When neutral Au_i in InAu6Mg in P-6m2, No. 187 (24-atom cell, chemical potentials of the pure elements) is calculated with PET-MAD-S 1.6 (machine-learned potential), the E_f is 2.0 eV. When neutral Pt_i in Al2PtHf2 in P4/mbm, No. 127 (40-atom cell, chemical potentials of the pure elements) is calculated with HSE06 (remark: doubtful: it includes the strain energy of another functional's geometry), the E_f is -1.4 eV. We ran PET-OMat-S (machine-learned potential) on neutral V_Co (site 1 of 2) in Al3CoRhIr in Pmm2, No. 25 (48-atom cell, chemical potentials of the pure elements) and found that its E_f is 1.2 eV. We ran SevenNet-l3i5 (machine-learned potential) on neutral V_Pt (next to 3 Ge, 4 Pt and 2 Si) in ordered Pt3Ge1.5Si0.5 in C2/m, No. 12 (30-atom cell, chemical potentials of the pure elements) and found that its E_f is 0.7 eV.